{"formula": "CsCuC2", "sg": "P42/mmc", "xc": "r²SCAN+D3(BJ)", "mean atomic volume [Å^3/atom]": 27.5}
{"formula": "CsPdO6Br", "sg": "P312, trigonal", "xc": "PET-OMat-S (machine-learned potential)", "mean atomic volume [Å^3/atom]": 17.1}
{"formula": "HfSnS4", "sg": "C2/m, monoclinic", "case": "+3% biaxial strain parallel to (100)", "xc": "rev-vdW-DF2", "mean atomic volume [Å^3/atom]": 23.5}
{"formula": "AgIn4", "sg": "I4_1/a, tetragonal", "xc": "PET-OMat-S (machine-learned potential)", "mean atomic volume [Å^3/atom]": 25.7}
{"formula": "Ni3O4", "sg": "Cmmm", "case": "-1.5% biaxial strain in the (001) plane", "xc": "PBEsol", "mean atomic volume [Å^3/atom]": 9.2}
{"formula": "Cd4GeSiO8", "sg": "P2/m, monoclinic", "case": "+0.8% biaxial strain parallel to (010)", "xc": "rev-vdW-DF2", "mean atomic volume [Å^3/atom]": 11.7}
{"formula": "NiPdIn2", "sg": "Pmm2, orthorhombic", "case": "-0.5% biaxial strain parallel to (001)", "xc": "r²SCAN+rVV10", "mean atomic volume [Å^3/atom]": 16.0}
{"formula": "ordered HgS0.25Se0.75", "sg": "Pmm2, orthorhombic", "xc": "Stillinger-Weber (force field)", "mean atomic volume [Å^3/atom]": 27.3}
{"formula": "CaSn2Se3", "sg": "P-3m1, trigonal", "xc": "r²SCAN", "mean atomic volume [Å^3/atom]": 27.4}
{"formula": "CoAg3Cu4", "sg": "P2/m, monoclinic", "xc": "SevenNet-0 (machine-learned potential)", "mean atomic volume [Å^3/atom]": 14.2}
{"formula": "SrAsH", "sg": "R3m, rhombohedral", "case": "+1.5% biaxial strain parallel to (0001)", "xc": "PET-OMat-S+D3(BJ) (machine-learned potential)", "mean atomic volume [Å^3/atom]": 21.8}
{"formula": "Sr5Pd", "sg": "P4/mmm, tetragonal", "xc": "SevenNet-0 (machine-learned potential)", "mean atomic volume [Å^3/atom]": 43.8}